Hf2PtS6 [P-3m1] was studied in SCAN (remark: doubtful: it includes the strain energy of another functional's geometry), where its formation energy equals -1.39 eV/atom.